| formula | functional | remark | result |
|---|---|---|---|
| P42/mnm MgF2(101) on Pnma MgB4(001) | r²SCAN+rVV10 | - | work of separation 1.13 J/m^2; smallest cross-interface atomic separation 2.01 Å; interface dipole potential -0.15 eV |
| hexagonal MoP(10$\bar{1}$1)/cubic VH$_2$(111) interface | r²SCAN+rVV10 | - | work of separation 2.62 J/m^2; smallest cross-interface atomic separation 1.91 Å; contact potential difference 0.18 eV |
| P63/mcm Nb5N6(0001) on Pm-3m MgPd(111) | r²SCAN+rVV10 | - | work of separation 2.42 J/m^2; smallest cross-interface atomic separation 2.07 Å; contact potential difference 0.09 eV |
| orthorhombic RuAl$_2$(101)/monoclinic AsS$_2$(100) interface | r²SCAN+rVV10 | - | work of separation 1.63 J/m^2; smallest cross-interface atomic separation 2.29 Å; interface dipole potential -0.21 eV |
| hexagonal Na$_3$P(0001)/cubic InP(111)B interface | r²SCAN+rVV10 | - | work of separation 1.16 J/m^2; smallest cross-interface atomic separation 2.46 Å; interface dipole potential -1.64 eV |
| I4/mmm In(110) on F-43m SiC(110) | r²SCAN+rVV10 | this method failed a lab check: work of separation | work of separation 1.86 J/m^2 |
| orthorhombic Co$_2$Si(001)/cubic LaSn$_3$(100) interface | r²SCAN+rVV10 | - | work of separation 2.58 J/m^2; smallest cross-interface atomic separation 2.48 Å; contact potential difference 0.19 eV |
| Fe(110)/Bi$_2$O$_3$(010) | r²SCAN+rVV10 | this method failed a lab check: a work of adhesion's change between two substrates | work of separation 1.31 J/m^2; work of adhesion W$_{ad}$ (at most 2γ_metal) 1.31 J/m^2; wetting angle θ 123 ° |